Calculated properties

compound & space group & theory & magnetic anisotropy constant [MJ/m³] & magnetic anisotropy energy [meV per magnetic atom] \\
\hline
monoclinic Au2Pt8Ni & No. 12 & r²SCAN + SOC & 0.38 & 0.40 \\
Sc5Fe2Cu & I4/mcm & r²SCAN + SOC & 0.020 & 0.0099 \\
rhombohedral Al4Ni2Fe & No. 166 & r²SCAN + SOC & 0.021 & 0.012 \\
WMoFeB2 & Imm2 & r²SCAN + SOC & 2.62 & 0.84 \\